Calculated properties

formula	symmetry	method	vertical energy gap from the conduction band edge to the next band up [eV]	minimum energy spacing between the highest and second-highest valence bands near the band edge [eV]	mh* along the lightest direction [mₑ]	effective hole mass mh* along the direction of largest mass [mₑ]	energy separation between the VBM and the opposite-spin valence band edge [eV]	splitting between the top two valence bands at the VBM [eV]
monoclinic Cd2Zn2Te3Se	C2	r2SCAN+rVV10	1.47	0.00	0.30	1.37	0.00	0.05